crystal & system & functional & remark & ΔE relative to the polar Pca2_1 phase [meV per formula unit] \\
\hline
tetragonal (P42/nmc) HfO2 with Nb on 12.5% of the cation sites and N on 6.25% of the anion sites & stress-free, one quasi-random Hf28Nb4O60N4 cell & PBEsol & the same calculation in r2SCAN+rVV10 missed its lab check & 62.3 \\
monoclinic (P21/c) Hf0.5Zr0.5O2 with La on 6.25% of the cation sites, Si on 3.12% of the cation sites and compensating vacancies on 1.56% of the O sites & stress-free, one quasi-random Zr15Hf14La2SiO63 cell & r²SCAN+rVV10 & not checked against measurements & -15.9 \\
monoclinic (P21/c) HfO2 with Al on 12.5% of the cation sites and compensating vacancies on 3.12% of the O sites & stress-free, one quasi-random Hf28Al4O62 cell & r²SCAN+rVV10 & not checked against measurements; a more distorted form of the stress-free polar phase is lower & -52.9 \\
antipolar orthorhombic (Pbca) HfO2 with Mn on 9.38% of the cation sites and compensating vacancies on 4.69% of the O sites & stress-free, one quasi-random Hf29Mn3O61 cell & r2SCAN & not checked against measurements; the polar phase is strongly distorted & -6.6 \\
antipolar orthorhombic (Pbca) Hf0.5Zr0.5O2 with Lu on 6.25% of the cation sites and Ta on 6.25% of the cation sites & stress-free, one quasi-random Hf14Zr14Lu2Ta2O64 cell & HSE06 on r²SCAN+rVV10 geometries & not checked against measurements & -10.5 \\
orthorhombic antipolar ZrO$_{2}$ (space group No. 61, Pbca) containing dysprosium on 12.5% of its cation sites and charge-balancing oxygen vacancies on 3.12% of its O sites & cell and ions relaxed to zero stress, single Zr$_{28}$Dy$_{4}$O$_{62}$ SQS cell & PBEsol & not checked against measurements; a more distorted form of the stress-free polar phase is lower & -14.2 \\
tetragonal (P42/nmc) ZrO2 with La on 3.12% of the cation sites and Ta on 3.12% of the cation sites & stress-free, one quasi-random Zr30LaTaO64 cell & r2SCAN & the same calculation in r2SCAN+rVV10 missed its lab check & 25.7 \\
tetragonal (P42/nmc) Hf0.5Zr0.5O2 with Si on 3.12% of the cation sites and uncompensated vacancies on 1.56% of the O sites & stress-free, one quasi-random Zr16Hf15SiO63 cell & r²SCAN+rVV10 & this method missed its lab check & 9.1 \\
non-polar orthorhombic (Pbcn) HfO2 with Ce on 6.25% of the cation sites & stress-free, one quasi-random Hf30Ce2O64 cell & LDA & not checked against measurements & 119.9 \\
monoclinic (P21/c) ZrO2 with Sb on 6.25% of the cation sites and compensating vacancies on 1.56% of the O sites & stress-free, one quasi-random Zr30Sb2O63 cell & HSE06 on r²SCAN+rVV10 geometries & not checked against measurements & -46.8 \\
Pbcn-phase HfO$_{2}$ with La substituting 12.5% of the cations, compensated by O vacancies at 3.12% of O sites & cell and ions relaxed to zero stress, single Hf$_{28}$La$_{4}$O$_{62}$ SQS cell & r2SCAN & not checked against measurements & 28.2 \\
antipolar orthorhombic (Pbca) Hf0.5Zr0.5O2 with Ga on 6.25% of the cation sites and Ta on 6.25% of the cation sites & stress-free, one quasi-random Hf14Zr14Ga2Ta2O64 cell & r²SCAN+rVV10 & not checked against measurements & -0.7 \\
tetragonal P42/nmc phase of HfO$_{2}$ with 6.25% of its cations replaced by La, one adjacent cation plane after another along the c axis of the polar phase, and 1.56% of its O atoms removed for charge neutrality & no applied stress or strain, modeled with a Hf$_{30}$La$_{2}$O$_{63}$ cell & PBEsol & the same calculation in r2SCAN+rVV10 missed its lab check; the tetragonal cell is distorted, and is tetragonal only on average & 5.1 \\
tetragonal (P42/nmc) phase of HfO$_{2}$ doped with Ni on 3.12% of cation sites, with 1.56% of the O sites vacant for charge compensation & cell and ions relaxed to zero stress, single Hf$_{31}$NiO$_{63}$ SQS cell & r2SCAN & the same calculation in r2SCAN+rVV10 missed its lab check; the tetragonal cell is distorted, and is tetragonal only on average & 60.2 \\
HfO$_{2}$ in the monoclinic P21/c structure, Si content 6.25% of cation sites, uncompensated oxygen-vacancy content 1.56% of oxygen sites & cell and ions relaxed to zero stress, single Hf$_{30}$Si$_{2}$O$_{63}$ SQS cell & PBEsol & not checked against measurements & -59.8 \\
Pbcn-phase HfO$_{2}$ with Mg substituting 6.25% of the cations, compensated by O vacancies at 3.12% of O sites & cell and ions relaxed to zero stress, single Hf$_{30}$Mg$_{2}$O$_{62}$ SQS cell & HSE06 on r²SCAN+rVV10 geometries & not checked against measurements & 41.6 \\
orthorhombic antipolar ZrO$_{2}$ (space group No. 61, Pbca) containing nickel on 3.12% of its cation sites and charge-balancing oxygen vacancies on 1.56% of its O sites & cell and ions relaxed to zero stress, single Zr$_{31}$NiO$_{63}$ SQS cell & r²SCAN+rVV10 & not checked against measurements & -5.6 \\
monoclinic P21/c-phase ZrO$_{2}$ containing Ce on 6.25% of the cation sites, with the dopants filling one cation plane and then the adjacent one, normal to the polar phase's c axis & no applied stress or strain, modeled with a Zr$_{30}$Ce$_{2}$O$_{64}$ cell & PBEsol & not checked against measurements & -37.8 \\
(In, Ta):HfO$_{2}$, antipolar orthorhombic Pbca, In/(all cations) = 12.5%, Ta/(all cations) = 12.5% & cell and ions relaxed to zero stress, single Hf$_{24}$In$_{4}$Ta$_{4}$O$_{64}$ SQS cell & r2SCAN & not checked against measurements & -12.6 \\
tetragonal (P42/nmc) phase of HfO$_{2}$ doped with Nd on 18.8% of cation sites, with 4.69% of the O sites vacant for charge compensation & cell and ions relaxed to zero stress, single Hf$_{26}$Nd$_{6}$O$_{61}$ SQS cell & r2SCAN & the same calculation in r2SCAN+rVV10 missed its lab check; the polar phase is strongly distorted; the tetragonal cell is distorted, and is tetragonal only on average; nearer to cubic than to tetragonal & -75.2 \\
nonpolar orthorhombic Pbcn HfO$_{2}$ co-doped with 3.12% Gd on the cation sublattice and 1.56% F on the anion sublattice & cell and ions relaxed to zero stress, single Hf$_{31}$GdO$_{63}$F SQS cell & HSE06 on r²SCAN+rVV10 geometries & not checked against measurements & 1.6 \\
HfO$_{2}$ in the antipolar Pbca phase with W substituting on 6.25% of cation sites and cation vacancies on 3.12% of cation sites compensating the charge & cell and ions relaxed to zero stress, single Hf$_{29}$W$_{2}$O$_{64}$ SQS cell & PBEsol & not checked against measurements & -10.4 \\
Sc,F-codoped monoclinic ZrO$_{2}$ (P21/c) with Sc on 12.5% of cation sites and F on 6.25% of anion sites & cell and ions relaxed to zero stress, single Zr$_{28}$Sc$_{4}$O$_{60}$F$_{4}$ SQS cell & LDA & not checked against measurements & -37.5 \\
Ti-doped m-HfO$_{2}$ (P21/c), 3.12 cat% Ti & cell and ions relaxed to zero stress, single Hf$_{31}$TiO$_{64}$ SQS cell & r²SCAN+rVV10 & not checked against measurements & -46.2 \\
P42/nmc tetragonal HfO$_{2}$ containing 6.25% aluminum and 6.25% niobium on the metal sites & cell and ions relaxed to zero stress, single Hf$_{28}$Al$_{2}$Nb$_{2}$O$_{64}$ SQS cell & LDA & the same calculation in r2SCAN+rVV10 missed its lab check; the tetragonal cell is distorted, and is tetragonal only on average & 29.0 \\
Y-doped m-Hf$_{0.5}$Zr$_{0.5}$O$_{2}$ (P21/c), 6.25 cat% Y, with 1.56% compensating O vacancies & cell and ions relaxed to zero stress, single Hf$_{15}$Zr$_{15}$Y$_{2}$O$_{63}$ SQS cell & PBEsol & not checked against measurements & -46.0 \\
m-phase ZrO$_{2}$ (P21/c), uncompensated V_O site fraction 4.69% & no applied stress or strain, modeled with a Zr$_{32}$O$_{61}$ cell & HSE06 on r²SCAN+rVV10 geometries & not checked against measurements & -51.5 \\
gadolinium–cerium co-doped tetragonal Hf$_{0.5}$Zr$_{0.5}$O$_{2}$ (P42/nmc), on 6.25% and 3.12% of cation sites respectively, with 1.56% of O sites vacant as compensation & cell and ions relaxed to zero stress, single Zr$_{15}$Hf$_{14}$Gd$_{2}$CeO$_{63}$ SQS cell & r²SCAN+rVV10 & this method missed its lab check & 13.2 \\
antipolar orthorhombic (Pbca) Hf0.75Zr0.25O2 with uncompensated vacancies on 3.12% of the O sites & stress-free, one quasi-random Hf24Zr8O62 cell & HSE06 on r²SCAN+rVV10 geometries & not checked against measurements & -13.8 \\
Ce-substituted Pbca HfO$_{2}$ (antipolar orthorhombic), Ce/(all cations) = 18.8% & cell and ions relaxed to zero stress, single Hf$_{26}$Ce$_{6}$O$_{64}$ SQS cell & r2SCAN & not checked against measurements & -2.8 \\
tetragonal P42/nmc Hf$_{0.75}$Zr$_{0.25}$O$_{2}$ & cell and ions relaxed to zero stress, single Hf$_{24}$Zr$_{8}$O$_{64}$ SQS cell & r2SCAN & the same calculation in r2SCAN+rVV10 missed its lab check & 69.4 \\
Sn-substituted Pbca ZrO$_{2}$ (antipolar orthorhombic), Sn/(all cations) = 18.8% & cell and ions relaxed to zero stress, single Zr$_{26}$Sn$_{6}$O$_{64}$ SQS cell & r2SCAN & not checked against measurements & 2.7 \\